Calculated properties

Formula  Symmetry  Theory  Remark  Formation energy referenced to the C2/c phases of BaSn₂O₃ and BaPb₂O₃ [meV/atom]
BaO₃PbSn  #9  HSE06 hybrid DFT  doubtful: it includes the strain energy of another functional's geometry  -12.71